crystal, symmetry, method, result
SrZnGa₃, I4̄m2, DFT-r2SCAN, unscreened Drude plasma energy 5.04 eV; minimum unscreened plasma energy over polarizations 3.69 eV; lowest plasmon energy 12.86 eV; fraction of incident sunlight absorbed by an opaque specimen 41 %; VLT (10 nm film) 15 %; width of the energy range where the principal components of Re ε differ in sign 0.00 eV
Y₃CuAu₂Cd₂In, Amm2, DFT-r2SCAN, unscreened Drude plasma energy 3.97 eV; minimum unscreened plasma energy over polarizations 2.99 eV; lowest plasmon energy 11.66 eV; −ε_1/ε_2 at 633 nm 0.27; fraction of incident sunlight absorbed by an opaque specimen 40 %; VLT (10 nm film) 28 %